{"formula": "Hg2AgBa2CsTe2Se2F2", "sg": "Cm", "xc": "r2SCAN+rVV10", "enthalpy of formation [eV per atom]": -1.74}
{"formula": "zircon-type ScVO4", "sg": "I41/amd", "xc": "r2SCAN+rVV10", "enthalpy of formation [eV per atom]": -3.20}
{"formula": "In2Sn4Te", "sg": "P-3m1", "xc": "DFT-r2SCAN", "enthalpy of formation [eV per atom]": -0.07}
{"formula": "MgLi2O2", "sg": "Ibca", "xc": "DFT-r2SCAN", "enthalpy of formation [eV per atom]": -2.30}
{"formula": "SnCaSe2", "sg": "Imma", "xc": "r2SCAN+rVV10", "enthalpy of formation [eV per atom]": -1.38}
{"formula": "Sc4HfSiO20As4", "sg": "Imma", "xc": "DFT-r2SCAN", "enthalpy of formation [eV per atom]": -2.66}
{"formula": "Ta2S", "sg": "P4/nmm", "xc": "vdW-DF3-opt2", "enthalpy of formation [eV per atom]": -0.64}
{"formula": "Ca3Ge2", "sg": "P4/mbm", "xc": "DFT-r2SCAN", "enthalpy of formation [eV per atom]": -0.66}
{"formula": "Ga2B2O5", "sg": "C2/c", "xc": "DFT-HSE06", "enthalpy of formation [eV per atom]": -2.08}
{"formula": "Zr35WReAl17C18", "sg": "P3m1", "xc": "DFT-r2SCAN", "enthalpy of formation [eV per atom]": -0.69}
{"formula": "Sr3C4Te", "sg": "C2/m", "xc": "DFT-r2SCAN", "enthalpy of formation [eV per atom]": -0.59}
{"formula": "W2VC3", "sg": "P63/mmc", "xc": "DFT-r2SCAN", "enthalpy of formation [eV per atom]": -0.24}
{"formula": "SnHfO3", "sg": "P21/c", "xc": "DFT-r2SCAN", "enthalpy of formation [eV per atom]": -2.80}
{"formula": "Lu14Si14O47", "sg": "P1", "xc": "DFT-r2SCAN", "enthalpy of formation [eV per atom]": -3.40}
{"formula": "Ta2In3S4", "sg": "R-3m", "xc": "vdW-DF3-opt2", "enthalpy of formation [eV per atom]": -0.85}
{"formula": "Pb13Bi10Te15", "sg": "R3m", "xc": "r2SCAN+rVV10", "enthalpy of formation [eV per atom]": -0.32}
{"formula": "Al23B50", "sg": "P-1", "xc": "DFT-r2SCAN", "enthalpy of formation [eV per atom]": -0.07}
{"formula": "AcVO4", "sg": "I41/amd", "xc": "DFT-r2SCAN", "enthalpy of formation [eV per atom]": -3.30}
{"formula": "NbCuAg", "sg": "P4/nmm", "xc": "DFT-r2SCAN", "enthalpy of formation [eV per atom]": 0.06}
{"formula": "TaCuS2", "sg": "P-3m1", "xc": "DFT-r2SCAN", "enthalpy of formation [eV per atom]": -0.63}
{"formula": "Sc5Zn6N9", "sg": "R-3m", "xc": "DFT-r2SCAN", "enthalpy of formation [eV per atom]": -1.10}
{"formula": "Ta8AsS", "sg": "P4mm", "xc": "DFT-r2SCAN", "enthalpy of formation [eV per atom]": -0.33}
{"formula": "CdCuLiGeS4", "sg": "Pna21", "xc": "DFT-r2SCAN", "enthalpy of formation [eV per atom]": -0.74}
{"formula": "GaInHf3B3", "sg": "P321", "xc": "DFT-r2SCAN", "enthalpy of formation [eV per atom]": -0.73}
{"formula": "Au7Ag4Pd", "sg": "P-3m1", "xc": "DFT-r2SCAN", "enthalpy of formation [eV per atom]": -0.07}
{"formula": "LuCaSi2", "sg": "Pmmn", "xc": "DFT-r2SCAN", "enthalpy of formation [eV per atom]": -0.71}
{"formula": "SbAs3O6", "sg": "P212121", "xc": "DFT-PBEsol", "enthalpy of formation [eV per atom]": -1.23}
{"formula": "SnCd15Te16", "sg": "I-43m", "xc": "r2SCAN+rVV10", "enthalpy of formation [eV per atom]": -0.47}
{"formula": "Zn2Ru4Si3", "sg": "R-3m", "xc": "DFT-r2SCAN", "enthalpy of formation [eV per atom]": -0.39}
{"formula": "NbCr2O6", "sg": "P42/mnm", "xc": "DFT-r2SCAN", "enthalpy of formation [eV per atom]": -2.52}
{"formula": "Fe4ZrP12", "sg": "Im-3", "xc": "DFT-r2SCAN", "enthalpy of formation [eV per atom]": -0.46}
{"formula": "ErTbBr3", "sg": "Pbam", "xc": "r2SCAN+rVV10", "enthalpy of formation [eV per atom]": -1.72}